Task: estimate the HSE06 result for In3Al2GaSb6 (P31m).
Answer: formation enthalpy -0.22 eV/atom